tungsten trichloride (WCl3) (#1)
functional: HSE06
remark: In HSE06's run a moment on W fell from 1.29 to 0.24 μB. In many like cases that we examined, a state that kept its moment lay lower in HSE06, so this gap may be a higher state's, and far off
size of the largest magnetic moment inside any tungsten atomic sphere: 0.81 μB

La2MnAgAs2O2 (#115)
functional: r2SCAN
n(La 5d) per atom summed over filled states: 1.4
band center ε_5d − EF of occupied La states: -3.81 eV
n(La 4f) per atom summed over filled states: 0.2
band center ε_4f − EF of occupied La states: -2.91 eV
n(Mn 3d) per atom summed over filled states: 5.5
band center ε_3d − EF of occupied Mn states: -3.11 eV

HfTiMoAl (#216)
functional: r2SCAN
shortest Hf–Al distance: 2.82 Å
shortest Hf–Mo distance: 2.82 Å
shortest Ti–Mo distance: 2.82 Å

TlAgMnI4 (#82)
functional: HSE06
calculated Eg^dir: 3.58 eV
calculated band gap with SOC: 3.14 eV

Ag2Au9Ga (#123)
functional: r2SCAN
n(Ga 4p) per atom summed over filled states: 2.4
band center ε_4p − EF of occupied Ga states: -4.44 eV

Ru2GaAl (#123)
functional: r2SCAN
electronic DOS at the Fermi energy: 0.80 per eV per atom

bcc quicksilver
functional: r2SCAN
shortest Hg–Hg bond length: 3.27 Å

RbPdAsS4 (#140)
functional: r²SCAN+rVV10
average volume of rubidium atoms by Bader partitioning: 27.1 Å^3
average volume of palladium atoms by Bader partitioning: 23.2 Å^3
average volume of arsenic atoms by Bader partitioning: 14.6 Å^3
average volume of sulfur atoms by Bader partitioning: 31.4 Å^3

K2Nd2IrO7 (#167)
functional: r2SCAN
abs(ms) on Ir (SOC, no 4f moments): 1.11 μB

RbCrI3 (#15)
functional: r²SCAN+U+rVV10
net spin moment: 0.00 μB per atom

ScHfIn6 (#123)
functional: r2SCAN
L* value: 84
color coordinate a*: -1
yellowness (b*): 5
metric chroma C*ab: 5

ZrTaNi (#69)
functional: r2SCAN
n(Zr 4d) per atom summed over filled states: 3.2
band center ε_4d − EF of occupied Zr states: -1.95 eV
n(Ta 5d) per atom summed over filled states: 4.0
band center ε_5d − EF of occupied Ta states: -1.88 eV
n(Ni 3d) per atom summed over filled states: 8.7
band center ε_3d − EF of occupied Ni states: -2.64 eV

ThB4O8 (C2/c)
functional: r²SCAN shifted to the HSE06 gap
direct absorption edge (α = 1 μm⁻¹): 6.99 eV
calculated absorption threshold measured from the band-gap energy: 0.13 eV
direct absorption edge (α = 10 μm⁻¹): 7.21 eV
optical absorption coefficient for vertical transitions at a wavelength of 589 nm: 0.00 per μm
photovoltaic efficiency limit of a 0.5 μm film from direct optical transitions: 0.0 %

Ba3Ca3Mo2N8 (#19)
functional: r2SCAN
E(VB) − E(VB−1): 0.00 eV

BaCuO2Br (#63)
functional: r2SCAN
cell volume per atom: 21.9 Å3/atom

Sr5Mo2N7 (P-1)
functional: HSE06
calculated band gap: 2.09 eV